Simulation summary

A surface F atom (bonded to Si, and to Ta of the adsorbate; 0.2 Å above the adsorbate-free surface's top heavy atom) beside intact adsorbed Ta(NMe2)5 on Si(100)-(2×1), with one F on each dimer atom (coverage 0.85 per nm²) was studied in r2SCAN+rVV10 (remark: at best metastable, as a reacted form is lower), where its d(F–Si) equals 1.93 angstrom and its F–Ta bond length to the adsorbate equals 2.26 angstrom.